First-principles data

With transition-state theory on ωB97M-V//r²SCAN+rVV10, we obtain for the reaction O-H* + MoO2Cl2 → O-MoO2Cl* + HCl at a full inhibitor layer of acetic acid (bound by AcOH + OH* → C2H3O2* + H2O; 3.4 per nm²) on a-SiO₂ (4.1 OH/nm²) (surface cell area 1.45 nm², p = 10 Pa) (remark: not checked against measurements; one patch of a glass that a learned potential made; the slab has a lower form; with estimated vibrations) an activation energy for reaction out of the adsorbed state from the Arrhenius equation at 400 °C of 1.42 eV, a log10 of the first-order rate constant for reaction of the adsorbed species, in s⁻¹, at 400 °C of 2.6, a log10(k_rev/s⁻¹) at 400 °C of 7.7 and a log10 γ (γ = reaction probability per collision) at 400 °C of -9.3. With transition-state theory on rev-vdW-DF2//r²SCAN+rVV10, we obtain for the reaction C5H7O2* + NH3 → Hacac + NH2* at a full inhibitor layer of acetylacetone (enol) (bound by Hacac → C5H7O2* + ½ H2; 2.7 per nm²) on clean tungsten (110) surface (surface cell area 1.48 nm², p = 10 Pa) (remark: r2SCAN+rVV10 missed its lab check on layers' densities and losses) an activation energy for reaction out of the adsorbed state from the Arrhenius equation at 250 °C of 0.75 eV, a log10 of the first-order rate constant for reaction of the adsorbed species, in s⁻¹, at 250 °C of 5.6, a log10(k_rev/s⁻¹) at 250 °C of 10.7, an Arrhenius desorption energy E_des of the gaseous product, T = 250 °C of 1.41 eV, a log10 k_des (k_des in s⁻¹) for the gaseous product at 250 °C of 6.6 and a log10 γ (γ = reaction probability per collision) at 250 °C of -13.1. With transition-state theory on rev-vdW-DF2//r²SCAN+rVV10, we obtain for the reaction N-H* + HfCp(NMe2)3 → N-Hf(C5H5)(NMe2)2* + HNMe2 (HfCp(NMe2)3 = (cyclopentadienyl)tris(dimethylamido)hafnium) at a full inhibitor layer of 1,2,4-triazole (bound by triazole + NH2* → C2H2N3* + NH3; 3.4 per nm²), less one molecule per cell, on a-Si₃N₄ slab terminated by NH₂ (4.3 nm⁻²) and NH (4.3 nm⁻²) (surface cell area 1.16 nm², p = 10 Pa) (remark: not checked against measurements; a lower path may exist; an unconfirmed saddle; its edge-sharing tetrahedra may be unusually reactive; one patch of a glass that a learned potential made; the slab has a lower form; with estimated vibrations) an activation energy for reaction out of the adsorbed state from the Arrhenius equation at 250 °C of 1.63 eV, a log10 of the first-order rate constant for reaction of the adsorbed species, in s⁻¹, at 250 °C of -6.1, a log10(k_rev/s⁻¹) at 250 °C of 11.2 and a log10 γ (γ = reaction probability per collision) at 250 °C of -16.0. Calculations on the reaction [CH3S]* + HfCp(NMe2)3 → NMe2* + [CH3S]Hf(C5H5)(NMe2)2 (HfCp(NMe2)3 = (cyclopentadienyl)tris(dimethylamido)hafnium) at a full inhibitor layer of methanethiol (bound by MeSH + OH* → CH3S* + H2O; 3.3 per nm²) on a-HfO₂ (6.7 OH/nm²) (surface cell area 1.19 nm², p = 10 Pa) with transition-state theory on HSE06-D3(BJ)//r²SCAN+rVV10 (remark: not checked against measurements; from a constrained structure, not a true saddle; one patch of a glass that a learned potential made; the true top may be higher; with estimated vibrations) yield an activation energy for reaction out of the adsorbed state from the Arrhenius equation at 250 °C of 0.70 eV, a log10 of the first-order rate constant for reaction of the adsorbed species, in s⁻¹, at 250 °C of 1.4, a log10(k_rev/s⁻¹) at 250 °C of 6.7 and a log10 γ (γ = reaction probability per collision) at 250 °C of -7.1. Calculations on the reaction Hf(OtBu)4 → C16H35HfO4* + H* (by C-H scission; Hf(OtBu)4 = tetrakis(tert-butoxo)hafnium) at a full inhibitor layer of trimethoxy(propyl)silane (bound by Si(nPr)(OMe)3 → SiC6H15O3* + ½ H2; 1.9 per nm²) on bare Ru(0001) (1.57 nm² cell, gas at 10 Pa) with transition-state theory on r²SCAN+rVV10 (remark: not checked against measurements; an unconfirmed saddle; the inhibitors move aside, over an unknown barrier; with estimated vibrations) yield an activation energy for reaction out of the adsorbed state from the Arrhenius equation at 250 °C of 1.18 eV, a log10 of the prefactor of the reaction from the adsorbed state in s⁻¹ at 250 °C of 11.4, a log10 of the first-order rate constant for reaction of the adsorbed species, in s⁻¹, at 250 °C of 0.0, a log10(k_rev/s⁻¹) at 250 °C of 5.8 and a log10 γ (γ = reaction probability per collision) at 250 °C of -12.2.